Simulation summary

| Crystal | Space group | Functional | Calculated energy difference ΔE (absorption onset minus band gap) [eV] | Photon energy hν at the 10 per micron onset of direct absorption [eV] | Direct absorption coefficient at 589 nm [per μm] | Theoretical maximum power conversion efficiency of a 0.5 μm thick solar cell from direct absorption [%] |
|---|---|---|---|---|---|---|
| barium indate | #25 | r2SCAN shifted to the HSE06 gap | 1.24 | 3.75 | 0.00 | 2.9 |
| Pu2Cl8F | #2 | r2SCAN+rVV10 shifted to the HSE06 gap | 0.06 | 2.31 | 2.7 | 22.4 |
| RbCuInBr6 | #1 | r2SCAN+rVV10 shifted to the HSE06 gap | 0.10 | 2.16 | 0.00 | 16.7 |
| FrNiCoF6 | #74 | r2SCAN+U shifted to the HSE06 gap | 0.21 | 3.48 | 0.00 | 11.1 |
| C7H7N3O2S | #2 | r2SCAN+rVV10 shifted to the HSE06 gap | 0.09 | 2.85 | 0.00 | 8.9 |
| C17H14O | #2 | r2SCAN+rVV10 shifted to the HSE06 gap | 0.02 | 3.79 | 0.00 | 6.4 |
| RbCuTe | C2/m | r2SCAN+rVV10 shifted to the HSE06 gap | 0.31 | 3.04 | 1.5 | 21.6 |
| Bi4In9Ga3S24 | #6 | r2SCAN shifted to the HSE06 gap + SOC | 0.10 | 2.79 | 0.00 | 12.9 |
| Sr2BiGaTe5 | Cmc21 | r2SCAN+rVV10 shifted to the HSE06 gap | 0.23 | 2.38 | 8.1 | 25.9 |
| Ba2PF | P3m1 | r2SCAN+rVV10 shifted to the HSE06 gap | 0.13 | 2.32 | 3.4 | 21.9 |
| BaCa2Bi2 | #164 | r2SCAN shifted to the HSE06 gap + SOC | 0.16 | 1.63 | 22 | 28.4 |
| Sr2ZnO3 | Immm | r2SCAN shifted to the HSE06 gap | 1.14 | 4.19 | 0.00 | 4.0 |